{"compound": "ZrTa8AlC6", "space_group": "#187", "system": "under biaxial strain of -1.6% in the (0001) plane", "method": "SevenNet-l3i5 (machine-learned potential)", "V/N [Å3/atom]": 13.2}
{"compound": "ordered Ge0.5Si0.5O2", "space_group": "#65", "system": "under an applied pressure of 4 GPa", "method": "HSE06@PBE", "calculated minimum direct energy gap [eV]": 4.855}
{"compound": "ScIn2AlO6", "space_group": "#146", "method": "DFT (PBEsol)", "remark": "doubtful", "directional harmonic mean hole mass ⟨1/m_h*⟩⁻¹ [m0]": 2.259}
{"compound": "InGaO3", "space_group": "#161", "system": "[1-100]–[11-20] shear strain: +5.4%", "method": "PBE0@PBE", "calculated minimum direct energy gap [eV]": 3.989, "experiment": "unstrained InGaO3 (β-Ga2O3 type, C2/m): band gap = 3.3 eV (approximate)"}